Pt3CrO8 in P6_3mc, hexagonal by r2SCAN meta-GGA → d ln M/d ln V 1.50, B 136 GPa
CrV2O6 in P42/mnm by r²SCAN+U → d ln M/d ln V 0.61, B 231 GPa